Simulation summary

formula & symmetry & case & functional & remark & result \\
\hline
the reaction SiCl2F2* → SiClF2* + Cl* on Si-terminated Mo5Si3(110) & - & - & harmonic transition-state theory on RPBE//rev-vdW-DF2 & the reactant is unbound in this method, so this means little & log10 k$_{fwd}$ (s⁻¹) at 200 °C 3.7; log10 k$_{fwd}$ (s⁻¹) at 300 °C 5.2; log10 k$_{fwd}$ (s⁻¹) at 400 °C 6.2 \\
OH adsorbed on the Rh(100) surface & - & - & rev-vdW-DF2 & - & net Bader charge of the adsorbate -0.42 e; adsorption-induced work function shift Δφ for a surface area of 1.16 nm² per adsorbate -0.10 eV; top harmonic vibrational frequency of the adsorbed species 3579 cm⁻¹ \\
Zn on Al's site near the interface of amorphous Al2O3 on amorphous InGa3Zn2O8 & - & 0.2 Å into the amorphous InGa3Zn2O8 from interface 1, at a site bonded to 5 O & TASK & one site in one model; involves a charge at which the stack's own anions bond to each other; the same calculation in HSE06 missed its lab check & effective U for charge state 0 -0.07 eV \\
bare Cu(111) surface & - & surface Cu atom (bonded to 9 Cu, and to Cl of the adsorbate; level with the adsorbate-free surface's top heavy atom; one of 2 alike) beside intact adsorbed CCl4, surface concentration Γ = 1.14 nm⁻² & PBEsol ΔSCF on r2SCAN+rVV10 geometries & its lab check passed, but had no case like this; at best metastable, as a reacted form is lower & Cu 2p3/2 core-level binding energy (CLBE, Fermi-level reference, aligned to one measured peak) 932.62 eV; Cu 2p3/2 chemical shift referenced to the substrate's own Cu 2p3/2 line -0.19 eV \\
Ge(100)-(2×1):H with one H per dimer atom & - & etch step (*Ge)2(*GeH)Ge• + PF5(g) → (*Ge)2(*GeH)GeF + PF4(g) (the dangling bond taking F from PF5), computational cell spanning 1.28 nm² in the surface plane & RPBE//r2SCAN+rVV10 & not checked against measurements; a state is metallic, and so sensitive to the k-mesh & initial-state adsorption energy E$_{ad}$ (negative for binding) -0.05 eV \\
Cl at the coincidence interface of Cu(111) with O-terminated α-Al2O3(0001) & - & one solute atom per 0.72 nm², matched at 13:4 surface cells, rotated by 13.9°, Al2O3 strained by -4.2% and -4.2% & RPBE & not checked against measurements; an idealized interface, with no sites tried inside the Al2O3; the host has moments that may be an artifact & minimum segregation energy over all sites, relative to a substitutional site in bulk Cu (negative if bound) -0.65 eV \\
the sublimation Zn2(C9H18NO)2(Et)2(s) → Zn2(C9H18NO)2(Et)2(g) (C9H18NO has SMILES CC1(C)CCCC(C)(C)N1[O-]) & - & molecular crystal, space group P-1, 1 formula unit per primitive cell, an ordered model of a disordered crystal & rev-vdW-DF2 & this method missed its lab check on differences between like compounds; probably too high, as the crystal has no thermal expansion or disorder & subl. entropy (298 K, 1 bar) 263 J/(mol K) \\
the transition state of the gas-phase silylation MoCp2Cl2 + SiH4 → Mo(SiH3)CpCl2 + CpH & - & triplet path & ωB97X-D3(BJ) & - & net spin population on the first reactant fragment 1.96 \\
intermediate in the aqueous cleavage of the Si-Cl bond of Si(SiH3)3-Cl (a cluster model of silicon after a halogen's etch) by HF & - & 4 further explicit waters, etchant at 1 mol/L, associative path; at this point: adduct & B3LYP-D4/C-PCM & - & internuclear distance of the scissile Si–Cl bond to the leaving group 2.641 Å; interatomic distance between Si and F in the new bond 1.764 Å; angle between the newly bound group and the leaving group at the reaction center 180 ° \\
interfacial H in the Cu(111)/Si$_{3}$N$_{4}$(0001) coincidence interface (beta polymorph of Si$_{3}$N$_{4}$) & - & interfacial solute density of one atom per 0.50 nm², 9:1 surface cells in coincidence at 0°, Si$_{3}$N$_{4}$ side strained by -0.3% and -0.3% & PBEsol & the same calculation in r2SCAN missed its lab check; an idealized interface, with no sites tried inside the Si3N4; the conductor would break within itself first; the fracture surfaces are metastable; holds only for this coverage, as the guest rebuilds the face; includes a transfer of charge that parted faces wouldn't have & ΔW$_{sep}$ per solute atom (Rice-Wang), solute on the Si$_{3}$N$_{4}$ fracture surface, negative for embrittlement -1.36 eV \\
bilayer of GaSe-type Ga2SeTe (Te-Ga-Ga-Se from the bottom) on ZrSe2 in AbC BaaB stacking & - & stacking order: bottom → top, anions: uppercase, in-plane lattices: strained to match & r2SCAN+rVV10 & not checked against measurements; rough, as the gap is nearly or fully closed & valence-band maximum (VBM) at Γ vs. vacuum above the slab -5.458 eV; layer-resolved VBM weight (layer 1, numbered bottom to top) 0.00 %; layer-resolved VBM weight (layer 2, numbered bottom to top) 100 %; CBM energy at the M point referenced to the top-surface vacuum level -5.414 eV; layer 1 contribution to the CBM (layers counted from the bottom) 99 %; layer 2 contribution to the CBM (layers counted from the bottom) 1 % \\
monoclinic zirconium(IV) oxide & P2$_{1}$/c, #14 & Si–Si complex (Si$_{Zr}$–Si$_{Zr}$), charge +1, spin 1/2, about C1 symmetry, nucleus: Zr with 7 O at 2.05 to 2.26 Å, 2.21 Å from the atom with the most spin & r2SCAN on HSE06 geometries & the isotropic part lacks core polarization; in a test radical the isotropic part was over 25% off the all-electron value & b(⁹¹Zr) (axial hf coupling, A∥ = a + 2b) 0.69 MHz \\
Ag_Si in tetragonal MoSi$_{2}$(110) (Mo/Si termination, site depth 2.3 Å) & - & - & BEEF-vdW on rescaled rev-vdW-DF2 geometries & the same calculation in rev-vdW-DF2 missed its lab check on pure metals; reference state: run without spin, though it may be magnetic & segregation energy relative to the equivalent site 4.5 Å below the surface (negative if this site is favored) 0.00 eV \\
gas-phase oxidative addition NbHCp2 + NH3 → NbH2(NH2)Cp2 & - & - & r2SCAN-D4//ωB97X-D3(BJ) & the same calculation in ωB97M-V missed its lab check on transition metals' reaction enthalpies & enthalpy of reaction at 298 K -46.4 kJ mol⁻¹ \\
gaseous Ni(OH)(dmamp) & - & name: (1-dimethylamino-2-methyl-2-propoxo)(hydroxo)nickel & PBE0-D3(BJ)//ωB97X-D3(BJ) & not checked against measurements & vertical ionization potential 8.27 eV; adiabatic ionization energy 7.82 eV; VEA 0.13 eV; AEA 0.48 eV; vertical detachment energy of the anion 0.96 eV \\
amorphous gallium zinc oxide with an atomic Ga:Zn ratio of 1:1 & - & Zn atom (bonded to 4 O at 1.93 to 2.03 Å) (the higher in coupling of 2 such), sample 4, generated by quenching, no defect introduced & HSE06 on r2SCAN geometries & such values missed their lab check; a learned potential made the glass & ⁶⁷Zn quadrupolar coupling constant C_Q 16.6 MHz \\
AlN(0001) with 75% F coverage relative to the top-layer Al sites & - & surface F atom (bonded to Al, and to Hf of the adsorbate; 0.2 Å below the adsorbate-free surface's top heavy atom; one of 2 alike) beside intact adsorbed Hf(NMe2)4, surface concentration Γ = 1.00 nm⁻² & r2SCAN+rVV10 & the slab has an unscreened polarization field; partly dissociated, with a bond stretched by over 18%; a bond of the surface opens & length of the F–Al bond 1.73 Å; surface–adsorbate F–Hf bond length 2.15 Å \\
layered hexagonal AlN held planar, containing substitutional oxygen on 6.25% of anion sites compensated by vacancies on 2.08% of cation sites & - & clamped to the wurtzite phase's (0001) plane at +2% biaxial strain, Al47N45O3 cell & r2SCAN+rVV10 & - & effective coordination number (ECN) of Al 4.0; mean interatomic distance from Al to its bonded neighbors 1.870 Å; effective coordination number (ECN) of N 4.0; mean interatomic distance from N to its bonded neighbors 1.873 Å; effective coordination number (ECN) of O 2.8; mean interatomic distance from O to its bonded neighbors 1.826 Å \\
silicon-rich amorphous SiN:H network in which H makes up 13% of the atoms (Si$_{52}$N$_{56}$H$_{16}$ cell) & - & reaction Si-H + NH3 → Si-NH2 + H2 of one molecule with one Si-H bond, at one 1.49 Å bond picked for a low product, with the attacked Si bonded to 1 H, 2 N and 1 Si, and the leaving H to 1 Si, in the product & r2SCAN+rVV10 & the glass is a bond-switching model & Si–N distance (attacked atom to the molecule's N) 1.72 Å \\
diamond cubic Si & Fd-3m & Au on Si's site next to Se on Si's site, charge +2, spin 1/2, about Cs symmetry, nucleus: Si with 3 Si at 2.32 to 2.35 Å and 1 Au at 2.41 Å, with the most spin & HSE06 & - & atomic spin population (Voronoi partitioning) 0.238 electrons; s-projected spin magnetization within the atom's PAW sphere 0.009 electrons; p-projected spin magnetization within the atom's PAW sphere 0.095 electrons; d-projected spin magnetization within the atom's PAW sphere 0.001 electrons \\
cubic In$_{3}$AlAs$_{4}$ & P$\bar{4}$3m, #215 & substitutional Li on the Al site, atomically ordered alloy & DD-RSH-CAM & not converged with the cell's size & full width at half maximum of the emission band at room temperature for electron capture at charge -1 0.33 eV \\
4H-SiC (space group P6₃mc) with 1.56% of the C atoms replaced by S (7.6×10²⁰ cm⁻³) & - & periodic array of neutral dopants, hexagonal site beside 4 Si, at the undoped r2SCAN lattice, site symmetry m, no SOC & HSE06 on r2SCAN geometries & not checked against measurements; another form is close in energy, and other methods may prefer it; one dopant per cell can't show mixed charge states & number of mobile carriers per dopant in the bands of the host 0.00 \\
HfZrO4 & Pc & Si on Hf's site next to a vacancy of O, on the O site with 2 Hf + 1 Zr neighbours at a mean 2.11 Å, net spin 1 μB at charge -1 and 0 μB at charge -2 & HSE06 & it has rearranged away from the named sites & double acceptor level (2-/-) above E$_{v}$ 4.80 eV; double acceptor level (2-/-) below E$_{c}$ 0.82 eV \\
β-Si3N4(0001) with 6.0 NH2 and 6.0 NH per nm² & - & etch step (*N)2SiF2 + H(g) → (*N)SiF2• + *NH (H• breaking the Si-N back bond, from the N side; once the site has reacted with 1 HF; the site also has a dative bond to *NH2), 1.50 nm² cell & rev-vdW-DF2//r2SCAN+rVV10 & r2SCAN+rVV10 missed its lab check on barriers; semilocal DFT tends to lower or remove radicals' barriers & energy barrier from the adsorbed state 0.49 eV; overall activation barrier (maximum energy increase from any state to a subsequent one) 0.49 eV \\